{"compound": "clean (110) surface of copper", "system": "surface Cu atom (bonded to 7 Cu, and to N of the adsorbate; 0.1 Å above the adsorbate-free surface's top heavy atom; one of 2 alike) beside the adsorbed product of the step SiMe3(NMe2) → SiMe3* + NMe2*, coverage = 0.93/nm2", "method": "r²SCAN ΔSCF on r²SCAN+rVV10 geometries", "remark": "its lab check passed, but had no case like this; the product may have lower forms", "BE(Cu 2p3/2) relative to the Fermi edge with single-line experimental calibration [eV]": 932.31, "copper 2p3/2 core-electron binding energy shift (ΔCEBE) from the same level in the substrate [eV]": -0.49, "initial-state component of the Cu 2p3/2 binding energy shift with respect to the substrate line [eV]": -0.48, "final-state contribution to the Cu 2p3/2 core-level shift relative to the substrate peak [eV]": -0.01}